Computed values

crystal; symmetry; system; experiment; method; remark; result
K2TaSbO6; P4/mmm; -; -; LDA; doubtful; hole mass (harmonic mean over directions) 1.188 m_e
PbNb2O6; R3; -1% biaxial strain in the (0001) plane; -; PET-OMAD-S (machine-learned potential); doubtful; "energy relative to the unstrained cell 1.764 meV/atom; mean in-plane stress, positive in tension -2.135 GPa"
WMoC; I-4m2; +1.6% uniaxial strain along [110]; -; GGA-PBEsol; -; mean transverse strain -0.447 %
MoO3; -; two-dimensional structure, +0.75% biaxial strain in its plane; -; GGA-PBEsol; -; "mean distance to the nearest neighbour 1.763 Å; height between the outermost atoms 6.222 Å; shortest distance from Mo to its first shell of neighbours 1.673 Å; longest distance from Mo to its first shell of neighbours 2.145 Å"
PbSiF6; R-3; -0.5% biaxial strain in the (10-10) plane; -; GGA-PBEsol; -; "energy relative to the unstrained cell 0.152 meV/atom; mean in-plane stress, positive in tension -0.317 GPa"
Sc2Se2Te; -; two-dimensional structure; -; HSE06; -; electron affinity 4.26 eV
SnGeO2; P4/nmm; -0.75% biaxial strain in the (001) plane; -; LDA; -; "energy relative to the unstrained cell 1.198 meV/atom; mean in-plane stress, positive in tension -1.746 GPa"
TiTaW2; Pmmm; -; -; GGA-PBEsol; -; "lattice constant a 3.162 Å; lattice constant b 4.474 Å; lattice constant c 4.533 Å; density 15.44 g/cm³; mean distance to the nearest neighbour 2.740 Å"
Ga2AlPAs2; P3m1; +0.5% biaxial strain in the (0001) plane; -; HSE06@PBE; -; theoretical smallest direct gap 1.485 eV
Sr3MnVO7; Amm2; -; -; PBE+U; -; "lattice constant a 5.564 Å; lattice constant b 5.563 Å; lattice constant c 20.14 Å"
NaCl-type GaN; -; -; GaN (wurtzite, P63mc): band gap = 3.42 eV; HSEsol; -; theoretical smallest direct gap 3.569 eV
PtPdGeSi; Pmn2_1; on the lattice of PtNiGeSi; -; GGA-PBEsol; -; density of states within about 0.2 eV of the Fermi level 0.211 states/eV per atom
Al2NP; P3m1; -; -; LDA; -; lowest optical phonon at the zone centre (negative if imaginary) 143.7 cm⁻¹
NaLaZr2O6; Fm-3m; -; -; GGA-PBE; doubtful; volume 14.2 Å³/atom
LiAuO; Fddd; -2.25% uniaxial strain along [100]; -; GGA-PBE; -; "energy relative to the unstrained cell 1.673 meV/atom; uniaxial stress, positive in tension -1.778 GPa"
Co2PAs; Pmc2_1; -3.6% biaxial strain in the (001) plane, other dimensions held; -; PET-MAD-S 1.6 (machine-learned potential); -; "energy relative to the unstrained cell 40.21 meV/atom; mean in-plane stress, positive in tension -16.31 GPa"